Computed values

r2SCAN meta-GGA run on SrCuGe (space group P63/mmc), neutral strontium self-interstitial (Sr_i), 24-atom cell, from the pure elements (remark: doubtful) finished: formation energy = 3.0 eV
r2SCAN meta-GGA run on Y2Sc3AlN6 (space group C2), neutral missing yttrium atom (v_Y) (site 1 of 2), 48-atom cell, from the pure elements finished: formation energy = 8.8 eV
MACE-MPA-0 (machine-learned potential) run on La2ZnO2 (space group I4/mmm), neutral Zn vacancy, 25-atom cell, from the pure elements finished: formation energy = 0.3 eV
rVV10 run on Zr2WMoS8 (space group Pmm2), neutral missing sulfur atom (v_S) (next to 2 Mo and 1 Zr), 24-atom cell, from the pure elements finished: formation energy = 2.3 eV
DFT (PBEsol) run on Ta3Nb2N5 (space group P-6m2), neutral missing nitrogen atom (v_N) (next to 3 Nb and 3 Ta), 40-atom cell, from the pure elements finished: formation energy = 4.9 eV
N12 run on Sr6NbO8 (space group Fm-3m), neutral missing oxygen atom (v_O) (6-fold site), 30-atom cell, from the pure elements finished: formation energy = 6.5 eV
r²SCAN+rVV10 run on Pd6AgSb (space group P4/mmm), neutral antisite antimony on the silver sublattice (Sb_Ag), 32-atom cell, from the pure elements (remark: doubtful: it includes the strain energy of another functional's geometry) finished: formation energy = -1.7 eV
SG4 run on AgCuHgGeSe4 (space group I-4), neutral missing selenium atom (v_Se), 32-atom cell, from the pure elements (remark: doubtful: it includes the strain energy of another functional's geometry) finished: formation energy = 1.6 eV
PET-MAD-S 1.6 (machine-learned potential) run on RhPt2B (space group Pmmn), neutral missing platinum atom (v_Pt), 32-atom cell, from the pure elements finished: formation energy = 1.3 eV
DFT (PBEsol) run on MnO2 (space group Fd-3m), neutral Mn vacancy, 24-atom cell, O-rich (remark: not the ground state) finished: formation energy = 1.7 eV
r²SCAN+rVV10 run on Pb3SnSe4 (space group I4/mmm), neutral hydrogen interstitial (H_i), 32-atom cell, from the pure elements (remark: doubtful) finished: formation energy = 1.2 eV
DFT-LDA run on In5N2PAs2 (space group Cm), neutral missing arsenic atom (v_As) (site 1 of 2), 30-atom cell, from the pure elements (remark: doubtful: it includes the strain energy of another functional's geometry) finished: formation energy = 1.0 eV
HSE06 hybrid DFT run on MgGa2SnN4 (space group Pm), neutral missing gallium atom (v_Ga) (site 2 of 2), 32-atom cell, from the pure elements (remark: doubtful: it includes the strain energy of another functional's geometry) finished: formation energy = 7.1 eV
r²SCAN+rVV10 run on La6Sn2Te3S (space group P-1), neutral missing lanthanum atom (v_La) (next to 3 Sn and 3 Te), 36-atom cell, from the pure elements (remark: doubtful: it includes the strain energy of another functional's geometry) finished: formation energy = 4.1 eV
r2SCAN meta-GGA run on YbRhIn5 (space group P4/mmm), neutral Rh vacancy, 28-atom cell, from the pure elements finished: formation energy = 1.9 eV
PET-OMat-S (machine-learned potential) run on NiAgS4 (space group P2/c), neutral antisite nickel on the silver sublattice (Ni_Ag), 24-atom cell, from the pure elements finished: formation energy = 0.1 eV